Simulation summary

PET-OMat-S (machine-learned potential) predicts that a germanium substitutional on silicon (GeSi) in cadmium silicon diphosphide chalcopyrite (1/8 substitution) has a substitutional energy of 0.4 eV. PBEsol+D3(BJ) gives a cadmium substitutional on mercury (CdHg) (site 5 of 5) in monoclinic Hg<sub>5</sub>Zn<sub>2</sub>Se<sub>2</sub>Te<sub>5</sub> [Cm] (1/15 substitution) (remark: doubtful: it includes the strain energy of another functional's geometry) a substitutional energy of -0.3 eV.